- Si substituting for Ni at the (110) twin boundary in MnP-type NiSi, 1.47 solute atoms per nm²: DFT (r2SCAN) (remark: not checked against measurements) segregation energy relative to the equivalent site in bulk NiSi (negative if bound), most stable site -0.44 eV